{"formula": "pseudolyonsite (copper(II) orthovanadate)", "xc": "PBEsol+U", "highest longitudinal-optic (LO) polar mode frequency [1/cm]": 933}
{"formula": "NASICON-type RbHf2P3O12", "xc": "r²SCAN", "wavenumber of the most intense infrared band [1/cm]": 1014, "intensity of the strongest infrared line [km/mol]": 8608, "sum of infrared (IR) band intensities [km/mol]": 19293, "highest longitudinal-optic (LO) polar mode frequency [1/cm]": 1223}